Crystal, Space group, Theory, Remark, Cell volume per atom [Å^3/atom]
PtCoO2, R-3m, AM05, -, 10
BiMg2AsP2, "P1, no. 1", TPSS, -, 24
Al8AuPt3, "Pm-3m, no. 221", r²SCAN, -, 17
TiZrV2N4, "Cmmm, no. 65", PET-MAD-S 1.6 (machine-learned potential), not the ground state, 10